* Mg₄TeSe₃ (#160), (112̄0) surface plane, slab thickness = 10.8 Å: DFT (PBE) average nearest-neighbor distance ⟨dNN⟩ 2.577 Å, slab thickness d between the centres of the outermost atoms 9.631 Å, shortest nearest-neighbor distance 2.508 Å
* SnGe (#45): rSCAN (remark: doubtful: it includes the strain energy of another functional's geometry) mixing energy relative to Sn and Ge in the Ia3̄ structure 26.90 meV per atom